## tetragonal Fe$_{3}$RuZr$_{4}$ in #123
r²SCAN results
closest Zr–Fe contact distance: 2.76 Å
closest Zr–Ru contact distance: 2.81 Å

## triclinic C$_{10}$H$_{4}$N$_{2}$S$_{2}$ in #2
HSE06 results
calculated band gap E$_{g}$: 2.4 eV

## triclinic AgCl$_{2}$O$_{6}$S$_{2}$ in #2
r2SCAN+rVV10 results
electron effective mass along a: 3.2 mₑ

## tetragonal FeNb$_{2}$V in #123
r²SCAN results
saturation magnetic polarisation J$_{s}$: 0.075 T
electron spin polarisation at ε$_{F}$: 15 %

## orthorhombic HgIn$_{4}$Se$_{3}$ in #31
r2SCAN+rVV10 results
average Bader volume of Hg: 36.6 Å3
average Bader volume of In: 27.1 Å3
average Bader volume of Se: 37.6 Å3

## monoclinic BaF$_{5}$Ti in #15
r2SCAN+U results
electric field gradient V$_{zz}$ at Ba: -2.43 ×10²¹ V/m²
Ba-site field-gradient asymmetry parameter: 0.20
absolute value of eQV_zz/h at the barium nucleus: 13.9 MHz
Ba NQR frequency ν$_{NQR}$ (highest line): 6.98 MHz
electric field gradient V$_{zz}$ at Ti: -3.56 ×10²¹ V/m²
Ti-site field-gradient asymmetry parameter: 0.33

## tetragonal AgCuTi$_{4}$ in #123
r²SCAN results
resistivity × MFP, worst axis: 24.9 ×10⁻¹⁶ Ω m²

## V5As in Cmmm
r²SCAN results
average Bader volume of V: 12.3 Å3
average Bader volume of As: 18.4 Å3

## monoclinic FeO$_{5}$SbSr in #15
r2SCAN+U results
magnetization M: 0.0 μB per atom

## orthorhombic Al$_{5}$Ir$_{2}$Y in #71
r²SCAN results
real part of the relative permittivity at 633 nm: -4.7
ε″(633 nm): 21

## tetragonal BaFe$_{2}$O$_{6}$Sr$_{2}$ in #139
r2SCAN+U results
effective mass of holes in the a–b plane: 0.87 mₑ

## Ba2Pt6SnAs in C2/m, 119Sn Mössbauer spectrum
r²SCAN results
δ(Sn) relative to CaSnO$_{3}$ or SnO$_{2}$: 1.44 mm/s
Mössbauer quadrupole splitting of tin: 1.19 mm/s
electric field gradient V$_{zz}$ at Sn: -14.3 ×10²¹ V/m²
Sn-site field-gradient asymmetry parameter: 0.22

## tetragonal Nb$_{5}$S$_{2}$ in #139
r2SCAN+rVV10 results
average Bader volume of Nb: 16.5 Å3
average Bader volume of S: 18.8 Å3

## orthorhombic AlCaMg$_{2}$ in #63
r²SCAN results
absorption cross section per unit volume of a small sphere in water from 400 to 700 nm: 15 μm²/μm³
absorption cross section per unit volume of a small sphere in water from 700 to 1350 nm: 3.2 μm²/μm³

## tetragonal MgPt$_{5}$ScSi$_{2}$ in #123
r²SCAN results
perceptual lightness L*: 84
CIE 1976 a* coordinate: 1
b* value: 10
CIE 1976 a,b chroma: 10

## monoclinic Ca$_{2}$O$_{6}$PtZn in #14
r²SCAN results
electric field gradient V$_{zz}$ at Ca: -2.23 ×10²¹ V/m²
Ca-site field-gradient asymmetry parameter: 0.29
absolute value of eQV_zz/h at the calcium nucleus: 2.20 MHz
Ca NQR frequency ν$_{NQR}$ (highest line): 0.467 MHz
electric field gradient V$_{zz}$ at Zn: -1.81 ×10²¹ V/m²
Zn-site field-gradient asymmetry parameter: 0.50

## orthorhombic Ca$_{5}$Sb$_{4}$ in #64
r2SCAN+rVV10 shifted to the HSE06 gap results
calculated excess of the optical onset over the energy gap: 0.52 eV
direct absorption onset at α = 10 μm⁻¹: 2.21 eV
direct contribution to the absorption coefficient at 589 nm: 6.4 per μm
photovoltaic efficiency limit of a 0.5 μm film from direct optical transitions: 3.6 %

## tetragonal NbZn$_{4}$Zr$_{5}$ in #123
r²SCAN results
remark: metallic, and in good metals electrons carry most of the heat
B/G: 2.93
speed of sound (longitudinal): 4.79 km/s
sound velocity v$_{T}$ (shear mode): 2.32 km/s
average speed of sound: 2.61 km/s
Debye temperature (Θ$_{D}$): 292 K
amorphous limit of the lattice thermal conductivity: 0.74 W/(m·K)

## tetragonal CCa in #123
r²SCAN results
ΔH$_{f}$: -0.1 eV atom⁻¹

## tetragonal Au$_{2}$SrTe$_{2}$ in #141
r2SCAN+rVV10 shifted to the HSE06 gap results
refractive index perpendicular to the c axis at 589 nm: 2.91
c-axis refractive index at 589 nm: 3.27

## AsPS4 in P-1
r2SCAN+rVV10 results
per-atom electron population of the occupied As(4s) states: 1.9
As 4s-band center vs. VBM (occupied states): -9.73 eV
per-atom electron population of the occupied As(4p) states: 2.6
per-atom electron population of the occupied P(3p) states: 2.8
per-atom electron population of the occupied S(3p) states: 4.4
S 3p-band center vs. VBM (occupied states): -2.53 eV

## tetragonal CuLaPdSn$_{2}$ in #129
r²SCAN results
theoretical density: 8.19 g/cm3

## tetragonal Au$_{2}$Ca$_{2}$Y in #127
r²SCAN results
B$_{0}$: 55 GPa

## tetragonal Cd$_{2}$MgTe$_{4}$Zn in #82
r2SCAN+rVV10 results
electric field gradient V$_{zz}$ at Mg: -0.185 ×10²¹ V/m²
Mg-site field-gradient asymmetry parameter: 0.00
absolute value of eQV_zz/h at the magnesium nucleus: 0.889 MHz
Mg NQR frequency ν$_{NQR}$ (highest line): 0.267 MHz
electric field gradient V$_{zz}$ at Zn: -0.105 ×10²¹ V/m²
Zn-site field-gradient asymmetry parameter: 0.00

## tetragonal CoTa$_{4}$Zn in #124
r²SCAN results
ΔH$_{f}$: -0.1 eV atom⁻¹

## orthorhombic AlFeMg$_{14}$O$_{16}$ in #47
r2SCAN+U results
Bader partial charge averaged over Mg sites: 1.74 e
Bader partial charge averaged over Fe sites: 0.74 e
Bader partial charge averaged over Al sites: 2.57 e
Bader partial charge averaged over O sites: -1.73 e

## tetragonal CoHoIn$_{5}$ in #123
r²SCAN results
mean interband ε″ (800–2500 nm): 30

## orthorhombic GaSe$_{3}$SnTl in #63
r2SCAN+rVV10 results
interband ε$_{2}$ at 0.5 eV: 0.61
interband ε$_{2}$ at 0.75 eV: 3.8
interband ε$_{2}$ at 1 eV: 5.5
interband ε$_{2}$ at 1.25 eV: 4.8
interband ε$_{2}$ at 1.5 eV: 4.0
interband ε$_{2}$ at 2 eV: 7.5

## orthorhombic C$_{7}$Mn$_{2}$Y$_{5}$ in #65
r²SCAN results
d ln μ/d ln V of the magnetic moment μ: 1.81
bulk modulus under hydrostatic loading: 106 GPa

## tetragonal LaNi$_{4}$Sn$_{2}$ in #140
r²SCAN results
reflectance at 450 nm: 48 %
reflectance at 550 nm: 45 %
reflectance at 633 nm: 49 %
reflectance at 650 nm: 50 %

## trigonal INiO$_{6}$Tl in #149
HSE06 results
calculated band gap E$_{g}$: 0.8 eV

## orthorhombic CsF$_{7}$MnZr in #63
r2SCAN+U results
m$_{e}$*[010]: 9.9 mₑ
m$_{e}$*[001]: 16 mₑ
electron effective mass along a: 24 mₑ